At the r²SCAN+rVV10 level, C₇H₁₂ClNO₃S [P1̄] shows a Vzz(N) of 3.44 ×10²¹ V/m², a nitrogen electric field gradient (EFG) asymmetry parameter of 0.36, a magnitude of the N quadrupole coupling constant of 1.70 MHz, a highest N NQR frequency of 1.43 MHz, a Vzz(S) of 16.5 ×10²¹ V/m² and a sulfur electric field gradient (EFG) asymmetry parameter of 0.52.

At the r²SCAN shifted to the HSE06 gap level, NdMo2SbO9 [C2/c] shows a long-wavelength refractive index of 2.01, a high-frequency relative permittivity of 4.03, an index of refraction at 589 nm of 2.07, an optical anisotropy Δn in the long-wavelength limit of 0.028, a birefringence value (Δn) at λ = 589 nm of 0.032 and an Abbe number of 24.

At the r2SCAN level, LaNiRh [P-6m2] shows an average net Bader charge per La atom of 1.53 e, an average net Bader charge per Ni atom of -0.50 e and an average net Bader charge per Rh atom of -1.03 e.

At the r2SCAN level, Cu₃Ca₂Si [P6₃/mmc] shows an average net Bader charge per Ca atom of 1.29 e, an average net Bader charge per Cu atom of -0.57 e and an average net Bader charge per Si atom of -0.88 e.

According to r²SCAN+rVV10, C14H7N4O12Rb [P-1] has a valence-band effective DOS at 300 K of 1.3e+21 cm⁻³ and an energy separation between the two highest valence bands of 0.05 eV.

At the r2SCAN level, Al₇Au₃Ce [R3̄c] shows an aluminum 3p occupation number per atom of 2.2 and a normalized first moment of the occupied Al 3p projected density of states about EF of -3.70 eV.

According to r2SCAN, CaZn5Ga7 [Imm2] has an Im ε_inter at ħω = 3 eV of 11 and an Im ε_inter at ħω = 5 eV of 2.4.

According to r2SCAN, Hf₃B₂Bi [P6₃/mmc] has a ρλ along the worst axis of 32.3 ×10⁻¹⁶ Ω m².